With r2SCAN+rVV10, we obtain for a freestanding HfO2 membrane with (201) faces and 8 cation layers, derived from the antipolar orthorhombic Pbca polymorph (indexed on a 10.0 × 5.2 × 5.0 Å cell, with 6 H2O taken up on each face per 74 Å² cell) (remark: not checked against measurements) a surface stress along the 5.21 Å cell edge (tensile positive) of -0.58 N/m, a surface stress perpendicular to the 5.21 Å cell edge (tensile positive) of 0.58 N/m and an abs. shear surface stress (along the 5.21 Å cell axis) of 0.00 N/m.